First-principles data

With r2SCAN+rVV10, we obtain for the (101) surface of orthorhombic InS (space group Pnnm) a semilocal electron affinity of 3.94 eV and a semilocal ionisation energy of 5.35 eV.
Calculations on the (110) CoScTe surface (space group F-43m) with r2SCAN+rVV10 yield a semilocal electron affinity of 2.62 eV and a semilocal ionisation energy of 3.67 eV.
Calculations on the (0001) surface of tetradymite (Bi2Te2S) (space group R-3m) with r2SCAN+rVV10 yield a semilocal electron affinity of 4.63 eV and a semilocal ionisation energy of 5.24 eV.
With r2SCAN+rVV10, we obtain for the (010) GeIn2Li2Se6 surface (space group Cc) (remark: a learned potential puts a cut that couldn't be used 0.07 J/m² lower) a semilocal electron affinity of 4.66 eV and a semilocal ionisation energy of 6.29 eV.
Calculations on the (010) AgGaSe3Zn surface (space group Cm) with r2SCAN+rVV10 yield a semilocal electron affinity of 4.66 eV and a semilocal ionisation energy of 5.27 eV.
With r2SCAN+rVV10, we obtain for the (010) CsTe3YZn surface (space group Cmcm) a semilocal electron affinity of 1.08 eV and a semilocal ionisation energy of 2.69 eV.
Calculations on the (100) Bi2Se3 surface (space group Pnma) with r2SCAN+rVV10 yield a semilocal electron affinity of 4.16 eV and a semilocal ionisation energy of 5.35 eV.
Calculations on the (111) LaO6Y3 surface (space group Ia-3) with DFT (r2SCAN) yield a semilocal electron affinity of 1.19 eV and a semilocal ionisation energy of 5.75 eV.
With DFT (r2SCAN), we obtain for the (100) CuGaO2 surface (space group Pna2_1) a semilocal electron affinity of 4.52 eV and a semilocal ionisation energy of 5.07 eV.
Calculations on the (130) BaCuDyTe3 surface (space group Cmcm) with DFT (r2SCAN) (remark: about 1.0 eV more on a face of like energy; 4f levels left out) yield a semilocal electron affinity of 3.23 eV and a semilocal ionisation energy of 4.01 eV.
Calculations on the (001) AuBi2O4Pr surface (space group P4/mmm) with r2SCAN+rVV10 (remark: 4f levels left out) yield a semilocal electron affinity of 4.04 eV and a semilocal ionisation energy of 5.34 eV.
Calculations on the (0001) Cd2P2Se6 surface (space group R-3) with r2SCAN+rVV10 yield a semilocal electron affinity of 4.32 eV and a semilocal ionisation energy of 5.95 eV.